DFT results

PbSi4CGe4 (Imm2), +1% biaxial strain in the (001) plane / DFT-LDA / energy relative to the unstrained cell: 1.690 meV/atom / mean in-plane stress, positive in tension: 1.275 GPa
Cd5HgS2Se4 (P3m1), +1.6% biaxial strain in the (0001) plane / PET-OMAD-S (machine-learned potential) / energy relative to the unstrained cell: 3.671 meV/atom / mean in-plane stress, positive in tension: 1.328 GPa
tungsten disulphide (P6₃/mmc, no. 194), +1.2% biaxial strain in the (0001) plane / PET-MAD-S 1.6+D3(BJ) (machine-learned potential) / energy relative to the unstrained cell: 5.337 meV/atom / mean in-plane stress, positive in tension: 3.922 GPa
HfZrCN (Cm, no. 8), +1.6% uniaxial strain along [100], other dimensions held / PET-OMAD-S (machine-learned potential) / energy relative to the unstrained cell: 3.881 meV/atom / uniaxial stress, positive in tension: 6.415 GPa
ordered AlAs₀.₅Sb₀.₅ (P3m1, no. 156), +3% uniaxial strain along [1-100] / PET-OMat-S (machine-learned potential) / energy relative to the unstrained cell: 6.388 meV/atom / uniaxial stress, positive in tension: 2.509 GPa
ordered In₀.₅Ga₀.₅Te (I222, no. 23), -3% biaxial strain in the (001) plane / GGA-PBE / energy relative to the unstrained cell: 8.706 meV/atom / mean in-plane stress, positive in tension: -1.541 GPa
half-Heusler TiNiSi, -1.2% biaxial strain in the (110) plane / PET-MAD-S 1.6 (machine-learned potential) / energy relative to the unstrained cell: 4.531 meV/atom / mean in-plane stress, positive in tension: -4.420 GPa
BaSrHf2O6 (P4/mmm), -0.8% biaxial strain in the (001) plane / GGA-PBE / energy relative to the unstrained cell: 2.357 meV/atom / mean in-plane stress, positive in tension: -3.103 GPa
Be₃MnCoZn₃ (P4̄m2, no. 115), +4.5% shear strain between [110] and [001] / MACE-MPA-0 (machine-learned potential) / energy relative to the unstrained cell: 6.884 meV/atom / shear stress: 4.448 GPa
InAlO₃ (R32, no. 155), +0.8% biaxial strain in the (11-20) plane / MACE-MPA-0 (machine-learned potential) / energy relative to the unstrained cell: 1.246 meV/atom / mean in-plane stress, positive in tension: 2.332 GPa
BaSrCd4Si4 (Cm), +1% biaxial strain in the (001) plane / PET-OMat-S (machine-learned potential) / energy relative to the unstrained cell: 1.404 meV/atom / mean in-plane stress, positive in tension: 0.938 GPa
silicon dioxide (Pccn, no. 56), +3% biaxial strain in the (100) plane / Vashishta (force field) / energy relative to the unstrained cell: 5.952 meV/atom / mean in-plane stress, positive in tension: 2.292 GPa